Formula	Symmetry	Theory	Refractive index at 589 nm normal to the ab plane	Refractive index along the a axis at 589 nm	Index of refraction along b at a wavelength of 589 nm
Rb₂Tm₂ZrS₆	C2/m	r2SCAN+rVV10 shifted to the HSE06 gap	2.22	2.44	2.44